DFT results

According to HSE06 on r2SCAN geometries, an O atom (bonded to 3 In and 1 Zn at 1.89 to 2.32 Å) in amorphous In-Ga-Zn-O (In:Ga:Zn = 3:1:1) (defect-free quenched configuration #6) (remark: such values missed their lab check; a learned potential made the glass) has a quadrupole coupling C_Q of ¹⁷O of 1.79 MHz.